Calculations on Sc<sub>2</sub>CuPd (Fm-3m, No. 225) with PET-MAD-S 1.6 (machine-learned potential) (remark: without LO-TO splitting) yield a top optical phonon of 235 cm⁻¹. With DFT-PBEsol, we obtain for SrGaPO (P3m1, No. 156) (remark: without LO-TO splitting) a top optical phonon of 554 cm⁻¹.